Computed values

We ran HSE06 on Cs2AgAlCl6 in P-3m1 and found that its computed direct gap Eg^dir is 4.92 eV and its computed Eg (with SOC) is 4.89 eV. We ran r2SCAN on monoclinic LiCe2Ag3S6 in C2/m, #12 and found that its computed direct gap Eg^dir is 0.58 eV. We ran HSE06 on monoclinic gallium antimonate (GaSbO4) in P2_1/c, #14 and found that its computed direct gap Eg^dir is 3.10 eV, its computed Eg (with SOC) is 3.10 eV and its computed direct gap Eg,dir with spin-orbit coupling included is 3.10 eV. When monoclinic YbBiCl6 in C2, #5 is calculated with HSE06, the computed direct gap Eg^dir is 2.87 eV.